With r²SCAN+rVV10, we obtain for the reaction Mg(C5H5)2(g) → MgC5H5* + C5H5* (dissociative adsorption; MgC5H5 goes to the Al atom and C5H5 to the N atom) at two top atoms that face each other across a trough (bare Al and bare N) on adsorbate-free AlN(10$\bar{1}$0) (lateral cell area of 1.23 nm²) a zero-point correction to E$_{ads}$ before reaction of -0.01 eV. Calculations on the etch step (*O)3SiF + Cl2(g) → (*O)2SiClF + *OCl (Cl2 breaking the Si-O back bond) on amorphous SiO2 with 4.1 OH per nm² (at the Si that starts bonded to F at 1.59, O at 1.60, O at 1.63 and O at 1.63 Å, whose 1.63 Å bond breaks, 1.45 nm² cell) with r²SCAN+rVV10 (remark: one patch of a glass that a learned potential made; one site of one small amorphous model; the reference surface relaxed to a lower form; the surface is metastable, as it has a lower form) yield a ΔZPE for reactant adsorption of 0.01 eV and a ZPE correction to the reaction energy (separated reactants → product) of 0.01 eV. Calculations on the ligand transfer F* + HCOOH → HCOO* + HF, which hands HCOO to a top In atom (originally bonded to 3 O and 3 F) on fluorinated (111)-oriented slab of bixbyite In$_2$O$_3$ with 3.4 × 10¹⁴ fluorine atoms per cm² (A = 1.78 nm² per surface cell) with r²SCAN+rVV10 (remark: the reagent may bind far more strongly at the surface's O) yield a ΔZPE of adsorption before reaction of -0.02 eV. With r²SCAN+rVV10, we obtain for the reaction Si-H* + Ti(NMe2)4 → Si-Ti(NMe2)3* + HNMe2 (ligand exchange on a hydrogen-ended surface) on H:Si$_{0.5}$Ge$_{0.5}$(100)-2×1 (two H per dimer, one on each atom) (lateral cell area of 1.22 nm²) (remark: one random arrangement of the alloy) a zero-point correction to E$_{ads}$ before reaction of 0.01 eV and a zero-point vibrational contribution to the energy of reaction, from isolated reactants to isolated products of 0.11 eV. With r²SCAN+rVV10, we obtain for the reaction O-H* + Hf(NEtMe)4 → O-Hf(NEtMe)3* + HNEtMe (first ligand exchange) on hydroxylated monoclinic HfO$_2$ ($\bar{1}$11) with terminal OH, bridging OH and H$_2$O densities of 2.3, 2.3 and 2.3 nm⁻² respectively (lateral cell size 1.31 nm²) (remark: includes a rearrangement of the surface; other bonds change too) a zero-point correction to the adsorption energy of the unreacted molecule of -0.01 eV. With r²SCAN+rVV10, we obtain for the etch step *InF + F2(g) → *InF-F + F (on 1 P), where F is shared with In (F2 splitting its F-F bond; once the site has reacted with 1 F2) on bare InP(110) (1.47 nm² cell) a ΔZPE of adsorption before reaction of 0.02 eV and a zero-point energy correction to the reaction energy, from separated reactants to product of 0.04 eV. With r²SCAN+rVV10, we obtain for the reaction CoCp2 → Co(C5H5)* + C5H5* (dissociative adsorption) on adsorbate-free Si(100) reconstructed p(2×2) with buckled dimers (lateral cell area of 1.18 nm²) a zero-point correction to E$_{ads}$ before reaction of 0.07 eV. With r²SCAN+rVV10, we obtain for the ligand transfer F* + TiCl4 → Cl* + TiFCl3, which hands Cl to a top Zr atom (originally bonded to 6 F; already with 2 Cl in place of as many F) on β-ZrF$_4$ (100) surface (A = 1.54 nm² per surface cell) a ΔZPE of adsorption before reaction of 0.03 eV. With r²SCAN+rVV10, we obtain for the etch step (*Ge)2GeBr2 + HCl(g) → (*Ge)GeBr2Cl + *GeH (HCl breaking the Ge-Ge back bond; once the site has reacted with 1 Br2) on Ge(100)-(2×1), with one Br on each dimer atom (1.28 nm² cell) (remark: includes the strain of a crowded layer; one ligand starts as a bridge to another atom) a ΔZPE for reactant adsorption of 0.02 eV. Calculations on the reaction O-H* + TaF5 → O-TaF4* + HF (first ligand exchange) on hydroxylated α-Al$_2$O$_3$(0001) slab carrying 15.3 bridging OH groups per square nanometre (lateral cell size 1.37 nm²) with r²SCAN+rVV10 (remark: includes a rearrangement of the surface) yield a zero-point correction to the adsorption energy of the unreacted molecule of 0.03 eV. With r²SCAN+rVV10, we obtain for the etch step *Ga + *SbH2 + HBr(g) → *Ga-Br + SbH3(g) (HBr turning SbH2 into SbH3; once the site has reacted with 2 HBr) on bare (110) surface of GaSb (1.58 nm² slab model) a ΔZPE for reactant adsorption of 0 eV and a vibrational zero-point energy of the separated products relative to that of the separated reactants of 0.00 eV. With r²SCAN+rVV10, we obtain for the reaction Ge2H6(g) + Cl* → GeH3* + GeH3Cl(g) (exchange with a surface group; the two bonds swap partners) at a surface Sn atom next to Ge on Ge(001)-(2×1):Cl (lateral cell area of 2.56 nm²) a zero-point correction to E$_{ads}$ before reaction of 0.04 eV. Calculations on the etch step *LaBr2 + HBr(g) → *LaBr2-Br + H (on 1 O), where Br is shared with La (HBr splitting its H-Br bond; once the site has reacted with 2 HBr) on clean La$_2$O$_3$(0001) (hexagonal polymorph) (1.20 nm² slab model) with r²SCAN+rVV10 yield a ΔZPE for reactant adsorption of 0.04 eV and a ZPE correction to the reaction energy (separated reactants → product) of 0.16 eV. With r²SCAN+rVV10, we obtain for the etch step CHF3(g) → CHF (on 1 Ni) + 2 F (each on 1 Al) (CHF3 breaking its C-F bond) on bare NiAl(110) surface (A = 0.92 nm² per surface cell) a ΔZPE of adsorption before reaction of 0.01 eV and a zero-point energy correction to the reaction energy, from separated reactants to product of -0.12 eV. Calculations on the etch step (*N)SiF3 + HCl(g) → *NH + SiClF3(g) (HCl breaking the last Si-N back bond; once the site has reacted with 2 HF; the site also has a dative bond to *NH2) on amorphous Si$_3$N$_4$ surface terminated with 4.3 NH$_2$ and 4.3 NH per nm² (1.16 nm² surface cell, reaction at Si breaking its 1.73 Å bond, initial-state bond distances 1.61, 1.61, 1.63 Å (F) and 1.73, 2.15 Å (N)) with r²SCAN+rVV10 (remark: a lower adsorbed state, with the proton already passed, may exist; one patch of a glass that a learned potential made; one site of one small amorphous model; the surface is metastable, as it has a lower form) yield a ΔZPE for reactant adsorption of 0.04 eV.